Simulation summary

| crystal | space group | case | functional | remark | surface energy [J/m²] |
|---|---|---|---|---|---|
| Li2ZnSi(0001) slab | P6_3/mmc, no. 194 | 12.2 Å thick film | rVV10 | - | 0.52 |
| ScNi2Ge2 | I4/mmm | (100) surface, 3.9 Å film | BEEF-vdW | doubtful: it includes the strain energy of another functional's geometry | 1.31 |
| PdPtGe | I-4m2 | (100) surface, 6.0 Å film | DFT (PBEsol) | - | 1.37 |
| Ir4Rh5 | I4/mmm | (110) surface, 11.4 Å film | MS1 | doubtful: it includes the strain energy of another functional's geometry | 3.25 |
| Mg2YAg(110) slab | F-43m, no. 216 | 9.9 Å thick film | hybrid DFT (HSE06) | doubtful: it includes the strain energy of another functional's geometry | 0.89 |
| LaY2Cu | P4/mmm | (110) surface, 4.9 Å film | MACE-MPA-0 (machine-learned potential) | - | 0.71 |
| InAl4P2As3(010) slab | Cm, no. 8 | 6.0 Å thick film | HISS | doubtful: it includes the strain energy of another functional's geometry | 0.95 |
| TiTa2W8(100) slab | C2/m, no. 12 | 15.6 Å thick film | r²SCAN+SOC | - | 3.64 |
| In3Ga2Te3Se2(100) slab | I4/mmm, no. 139 | 8.3 Å thick film | DFT (PBEsol) | - | 0.27 |
| Sc4PtNi2Au(11-20) slab | R-3m, no. 166 | 11.4 Å thick film | r²SCAN+rVV10 | doubtful: it includes the strain energy of another functional's geometry | 1.54 |
| Ti2TaSn(110) slab | P4/mmm, no. 123 | 4.8 Å thick film | WC | doubtful: it includes the strain energy of another functional's geometry | 1.84 |
| V8AlGe2(001) slab | C2/m, no. 12 | 11.2 Å thick film | MACE-MPA-0 (machine-learned potential) | - | 2.22 |
| Hf2MoPd | Fm-3m | (110) surface, 6.9 Å film | PET-MAD-S 1.6 (machine-learned potential) | - | 2.48 |
| CaIrNiP2(100) slab | I-4m2, no. 119 | 3.9 Å thick film | DFT (LDA) | doubtful: it includes the strain energy of another functional's geometry | 1.27 |
| TiCo3Al2(110) slab | P4/mmm, no. 123 | 4.1 Å thick film | DFT (r2SCAN) | doubtful: it includes the strain energy of another functional's geometry | 2.24 |
| BaSrMgPd | R3m | (11-20) surface, 6.9 Å film | DFT (PBEsol) | - | 0.56 |
| Co8Si | I4/mmm | (110) surface, 10.4 Å film | DFT (PBEsol) | - | 3.13 |
| TaFeSi(100) slab | Pnma, no. 62 | 6.1 Å thick film | PBEsol+SOC | doubtful: it includes the strain energy of another functional's geometry | 3.59 |
| BaScCuTe3(001) slab | P2_1/m, no. 11 | 9.2 Å thick film | SevenNet-l3i5+D3(BJ) (machine-learned potential) | - | 0.47 |
| BeTlCl3 | C2/m | (110) surface, 20.4 Å film | DFT (PBEsol) | - | 0.10 |
| MnAsSe(001) slab | P2_1/c, no. 14 | 5.3 Å thick film | DFT (LDA) | doubtful: it includes the strain energy of another functional's geometry | 0.82 |
| Co4PtAl5(110) slab | P4/mmm, no. 123 | 4.0 Å thick film | DFT (PBEsol) | - | 2.34 |
| Ca4IrCu(001) slab | C2/c, no. 15 | 10.6 Å thick film | vdW-DF3-opt1 | doubtful: it includes the strain energy of another functional's geometry | 0.85 |
| cubic Cs2NaAlF6 | Fm-3m | (110) surface, 9.1 Å film | BEEF-vdW | doubtful: it includes the strain energy of another functional's geometry | 0.42 |